First-principles data

## orthorhombic Hf3Zr2TiCu6 (No. 35)
PET-MAD-S 1.6 (machine-learned potential) results
shear modulus (Hill average): 46.49 GPa
Young's modulus (Hill average): 123.0 GPa
Poisson's ratio (Hill average): 0.322
longitudinal speed of sound in a polycrystal: 4.295 km/s
transverse speed of sound in a polycrystal: 2.199 km/s
elastic Debye temperature: 288.0 K

## Sc2AlCo3 (R-3m)
AM05 results
volume: 14 Å³ per atom